Q: What does HSE give for BaAg2 (space group P6/mmm)?
A: The electronic DOS in a window of about ±0.2 eV centered on the Fermi energy is 0.304 states/eV per atom and the avg. Fermi velocity vF is 8.126 10⁵ m/s.

Q: What does HSE give for SrCu2GeSb2 (space group P-3m1) (+1% biaxial strain in the (0001) plane)?
A: The electronic DOS in a window of about ±0.2 eV centered on the Fermi energy is 0.050 states/eV per atom, the strain energy Es is 1.683 meV per atom and the average in-plane stress (σxx + σyy)/2 (tensile > 0) is 1.148 GPa.

Task: estimate the r²SCAN-L result for RhPt5 (space group P4/mmm, #123) (+4.5% (001) biaxial strain).
Answer: electronic DOS in a window of about ±0.2 eV centered on the Fermi energy 1.844 states/eV per atom

Task: estimate the MS-PBEl result for Ba2TiSTe2Se (space group Immm, #71).
Answer: electronic DOS in a window of about ±0.2 eV centered on the Fermi energy 0.122 states/eV per atom